Simulation summary

[Meep, on r²SCAN with the gap of HSE06] monoclinic Li₂Ba₄SrGa₂P₄H₂S₂ (P2₁/c, no. 14): wire-grid PER at 248 nm = 39.8 dB, pass-axis transmittance of the wire grid at 248 nm = 43 %
[Meep, on r²SCAN+U with the gap of HSE06] tetragonal CuCoO₂ (P4₂/mmc, no. 131): wire-grid PER at 248 nm = 17.2 dB, pass-axis transmittance of the wire grid at 248 nm = 55 %
[Meep, on r²SCAN with the gap of HSE06] rhombohedral lithium metavanadate (R3c, no. 161), gap: HSE06, wavelength: 248, period: 100, width: 30, height: 150: wire-grid PER at 248 nm = 45.1 dB, pass-axis transmittance of the wire grid at 248 nm = 34 %
[Meep, on r²SCAN+rVV10 with the gap of HSE06] Li8InGa7Te16 (P2): wire-grid PER at 248 nm = 61.9 dB, pass-axis transmittance of the wire grid at 248 nm = 41 %
[Meep, on r²SCAN with the gap of HSE06] BaSr2SbN (P63/mmc): wire-grid PER at 248 nm = 28.7 dB, pass-axis transmittance of the wire grid at 248 nm = 46 %
[Meep, on r²SCAN with the gap of HSE06] orthorhombic ZrNb₂ON₄ (Cmc2₁, no. 36), gap: HSE06, wavelength: 248, period: 100, width: 30, height: 150: wire-grid PER at 248 nm = 51.9 dB, pass-axis transmittance of the wire grid at 248 nm = 40 %
[Meep, on r²SCAN with the gap of HSE06] Zr2TiN4 (Pnma): wire-grid PER at 248 nm = 46.0 dB, pass-axis transmittance of the wire grid at 248 nm = 39 %
[Meep, on r²SCAN with the gap of HSE06] Na16Tl4GeTe12 (I23): wire-grid PER at 248 nm = 40.5 dB, pass-axis transmittance of the wire grid at 248 nm = 43 %
[Meep, on r²SCAN+D4] rhombohedral Li₂LuCu₂Te₄ (R3̄m, no. 166): wire-grid PER at 248 nm = 43.4 dB, pass-axis transmittance of the wire grid at 248 nm = 39 %
[Meep, on r²SCAN with the gap of HSE06] Ba2BiAlTe3Se2 (Cmc21): wire-grid PER at 248 nm = 32.1 dB, pass-axis transmittance of the wire grid at 248 nm = 44 %
[Meep, on r²SCAN with the gap of HSE06] BaTa3Nb5O14 (Pmc21): wire-grid PER at 248 nm = 16.6 dB, pass-axis transmittance of the wire grid at 248 nm = 57 %
[Meep, on r²SCAN with the gap of HSE06] tetragonal Ag₂BeSiSe₄ (I4̄, no. 82), gap: HSE06, wavelength: 248, period: 100, width: 30, height: 150: wire-grid PER at 248 nm = 43.2 dB, pass-axis transmittance of the wire grid at 248 nm = 38 %
[Meep, on r²SCAN with the gap of HSE06] tetragonal SrMgPF (P4/nmm, no. 129): wire-grid PER at 248 nm = 42.4 dB, pass-axis transmittance of the wire grid at 248 nm = 40 %
[Meep, on r²SCAN with the gap of HSE06] MnAl6C5 (P2/c): wire-grid PER at 248 nm = 32.2 dB, pass-axis transmittance of the wire grid at 248 nm = 33 %
[Meep, on r²SCAN with the gap of HSE06] ZrTaNbON4 (Cmc21), gap: HSE06, wavelength: 248, period: 100, width: 30, height: 150: wire-grid PER at 248 nm = 46.4 dB, pass-axis transmittance of the wire grid at 248 nm = 38 %
[Meep, on r²SCAN] Bi3Pt3O11 (Pn-3): wire-grid PER at 248 nm = 44.5 dB, pass-axis transmittance of the wire grid at 248 nm = 35 %